Simulation summary

## m-hafnium dioxide, Sr_Hf-H_i pair, charge 0, spin 1/2, about C1 symmetry, nucleus: O with 1 O at 2.08 Å and 4 Hf at 2.18 to 2.44 Å, 2.08 Å from the atom with the most spin
PBEsol on HSE06 geometries results
remark: this charge is never the stable one
Fermi contact hyperfine coupling a_iso of ¹⁷O: -60.3 MHz
A_dip(¹⁷O) (A∥ = A_iso + 2A_dip): -60.8 MHz
¹⁷O NQCC: -5.64 MHz
N↑ − N↓ in the atom's Voronoi cell: 0.386 electrons

## corundum (aluminium oxide), Ge_Al-Zn_Al pair, charge +1, spin 1/2, about C1 symmetry, nucleus: O with 3 Al at 1.85 to 1.95 Å and 1 Zn at 1.93 Å, 2.7 Å from the atom with the most spin
DFT-HSE06 results
Fermi contact hyperfine coupling a_iso of ¹⁷O: -23.1 MHz
A_dip(¹⁷O) (A∥ = A_iso + 2A_dip): -26.3 MHz
¹⁷O NQCC: -3.98 MHz
asymmetry parameter of the electric-field-gradient (EFG) tensor: 0.74
N↑ − N↓ in the atom's Voronoi cell: 0.153 electrons
PAW-sphere s spin population of the atom: 0.004 electrons

## hafnon (hafnium orthosilicate), N_O-Si_Hf pair, charge -2, spin 1/2, about C1 symmetry, nucleus: O with 1 Si at 1.60 Å and 1 Hf at 2.01 Å, 2.55 Å from the atom with the most spin
r²SCAN on HSE06 geometries results
remark: in a test radical the isotropic part was over 25% off the all-electron value
Fermi contact hyperfine coupling a_iso of ¹⁷O: -17.1 MHz
A_dip(¹⁷O) (A∥ = A_iso + 2A_dip): -3.41 MHz

## cubic yttrium(III) oxide (space group Ia-3), V_O-V_Y pair, charge 0, spin 1/2, on the Y site with 6 O at a mean 2.28 Å, about C1 symmetry, nucleus: O with 3 Y at 2.14 to 2.19 Å, 3.27 Å from the atom with the most spin
r²SCAN on HSE06 geometries results
remark: this charge is never the stable one; in a test radical the isotropic part was over 25% off the all-electron value
Fermi contact hyperfine coupling a_iso of ¹⁷O: -5.03 MHz
A_dip(¹⁷O) (A∥ = A_iso + 2A_dip): -5.37 MHz

## monoclinic zirconium oxide, Sc_Zr center, charge +1, spin 1, about C1 symmetry, nucleus: O with 2 Zr at 2.04 to 2.08 Å and 1 Sc at 2.17 Å, 2.57 Å from the atom with the most spin
r²SCAN on HSE06 geometries results
remark: a lower, rearranged state exists; in a test radical the isotropic part was over 25% off the all-electron value
Fermi contact hyperfine coupling a_iso of ¹⁷O: -10.6 MHz
A_dip(¹⁷O) (A∥ = A_iso + 2A_dip): -9.64 MHz

## MgO (space group Fm-3m), Sc on Mg's site next to Sc on Mg's site, charge 0, spin 1, about D2h symmetry, nucleus: O with 6 Mg at 2.06 to 2.11 Å, 4.77 Å from the atom with the most spin, mean of 4 alike
r²SCAN on HSE06 geometries results
remark: in a test radical the isotropic part was over 25% off the all-electron value
Fermi contact hyperfine coupling a_iso of ¹⁷O: -0.52 MHz
A_dip(¹⁷O) (A∥ = A_iso + 2A_dip): -0.07 MHz

## alpha-quartz silicon dioxide (space group P3_221), Sn_Si-Cu_i pair, charge 0, spin 1/2, about C1 symmetry, nucleus: O with 1 Si at 1.61 Å, 1 Cu at 1.97 Å and 1 Sn at 2.10 Å, 2.1 Å from the atom with the most spin
DFT-HSE06 results
remark: this charge is never the stable one
Fermi contact hyperfine coupling a_iso of ¹⁷O: -16.6 MHz
A_dip(¹⁷O) (A∥ = A_iso + 2A_dip): -1.59 MHz
N↑ − N↓ in the atom's Voronoi cell: 0.008 electrons
PAW-sphere s spin population of the atom: 0.002 electrons
p-orbital spin population in the atom's PAW sphere: 0.005 electrons

## beta-gallia (space group C2/m), Se_O center, charge +3, spin 1/2, on the O site with 3 Ga at a mean 1.91 Å, about C1 symmetry, nucleus: O with 3 Ga at 1.85 to 1.97 Å, 2.95 Å from the atom with the most spin
DD-PBE0 on HSE06 geometries results
remark: this charge is never the stable one
Fermi contact hyperfine coupling a_iso of ¹⁷O: -19.6 MHz
A_dip(¹⁷O) (A∥ = A_iso + 2A_dip): -9.44 MHz
¹⁷O NQCC: 5.85 MHz
N↑ − N↓ in the atom's Voronoi cell: 0.059 electrons

## hexagonal La2O3 (space group P-3m1), Si on La's site next to Zr on La's site, charge +1, spin 1/2, about Cs symmetry, nucleus: O with 5 La at 2.45 to 2.89 Å, 3.31 Å from the atom with the most spin, mean of 2 alike
PBEsol on HSE06 geometries results
remark: this charge is never the stable one
Fermi contact hyperfine coupling a_iso of ¹⁷O: -6.05 MHz
A_dip(¹⁷O) (A∥ = A_iso + 2A_dip): -1.13 MHz
¹⁷O NQCC: 0.82 MHz
N↑ − N↓ in the atom's Voronoi cell: 0.016 electrons

## 4H-silicon carbide, Si_C-O_i pair, 4H polytype, charge +1, spin 1/2, on the quasi-cubic site of C, about C1 symmetry, nucleus: O with 3 Si at 1.63 to 1.96 Å, part of the defect, 1.63 Å from the atom with the most spin
r²SCAN on HSE06 geometries results
remark: this charge is never the stable one; in a test radical the isotropic part was over 25% off the all-electron value
Fermi contact hyperfine coupling a_iso of ¹⁷O: -81.0 MHz
A_dip(¹⁷O) (A∥ = A_iso + 2A_dip): -12.1 MHz

## α-quartz germanium oxide, F_O-Y_Ge pair, charge +1, spin 1/2, about C1 symmetry, nucleus: O with 1 Ge at 1.80 Å and 1 Y at 2.63 Å, with the most spin
DFT-HSE06 results
Fermi contact hyperfine coupling a_iso of ¹⁷O: -44.0 MHz
A_dip(¹⁷O) (A∥ = A_iso + 2A_dip): -136 MHz
¹⁷O NQCC: -14.4 MHz
asymmetry parameter of the electric-field-gradient (EFG) tensor: 0.83
N↑ − N↓ in the atom's Voronoi cell: 0.941 electrons
PAW-sphere s spin population of the atom: 0.012 electrons

## c-indium sesquioxide, Ga_In-Mo_In pair, charge +2, spin 1/2, on the In site with 6 O at a mean 2.19 Å and the In site with 6 O at a mean 2.19 Å, about C1 symmetry, nucleus: O with 1 Mo at 1.95 Å and 3 In at 2.29 to 2.32 Å, 1.95 Å from the atom with the most spin
r²SCAN on HSE06 geometries results
remark: in a test radical the isotropic part was over 25% off the all-electron value
Fermi contact hyperfine coupling a_iso of ¹⁷O: -8.25 MHz
A_dip(¹⁷O) (A∥ = A_iso + 2A_dip): -7.37 MHz

## ordered Hf0.5Zr0.5O2 (space group Pc), Mg_Hf-Ta_Hf pair, polar orthorhombic phase, Hf and Zr in alternate (001) planes, charge -2, spin 1/2, about C1 symmetry, nucleus: O with 1 Ta at 2.12 Å, 2 Zr at 2.15 to 2.23 Å and 1 Hf at 2.25 Å, 2.12 Å from the atom with the most spin
r²SCAN on HSE06 geometries results
remark: in a test radical the isotropic part was over 25% off the all-electron value
Fermi contact hyperfine coupling a_iso of ¹⁷O: -2.48 MHz
A_dip(¹⁷O) (A∥ = A_iso + 2A_dip): -3.24 MHz

## wurtzite aluminum nitride (space group P6_3mc), O_N-Zr_Al pair, charge 0, spin 1, about Cs symmetry, nucleus: O with 3 Al at 1.82 to 1.97 Å and 1 Zr at 2.21 Å, part of the defect, 2.21 Å from the atom with the most spin
PBEsol on HSE06 geometries results
remark: the ground state is unsure
Fermi contact hyperfine coupling a_iso of ¹⁷O: -16.9 MHz
A_dip(¹⁷O) (A∥ = A_iso + 2A_dip): -3.63 MHz
¹⁷O NQCC: 1.54 MHz
N↑ − N↓ in the atom's Voronoi cell: 0.117 electrons

## rutile SnO2 (space group P42/mnm), N on O's site next to N on O's site, charge -1, spin 1/2, about Cs symmetry, nucleus: O with 3 Sn at 2.06 to 2.07 Å, 2.95 Å from the atom with the most spin, mean of 2 alike
DD-PBE0 on HSE06 geometries results
Fermi contact hyperfine coupling a_iso of ¹⁷O: -2.61 MHz
A_dip(¹⁷O) (A∥ = A_iso + 2A_dip): -2.34 MHz
¹⁷O NQCC: 6.53 MHz
N↑ − N↓ in the atom's Voronoi cell: 0.012 electrons

## wurtzite zinc(II) oxide (space group P6_3mc), Ag_Zn-H_i pair, charge +1, spin 1/2, about Cs symmetry, nucleus: O with 4 Zn at 1.96 to 2.04 Å, 3.09 Å from the atom with the most spin
DFT-HSE06 results
remark: sensitive to the k-mesh
Fermi contact hyperfine coupling a_iso of ¹⁷O: -8.62 MHz
A_dip(¹⁷O) (A∥ = A_iso + 2A_dip): -2.18 MHz
¹⁷O NQCC: 0.39 MHz
asymmetry parameter of the electric-field-gradient (EFG) tensor: 0.75
N↑ − N↓ in the atom's Voronoi cell: 0.013 electrons
PAW-sphere s spin population of the atom: 0.001 electrons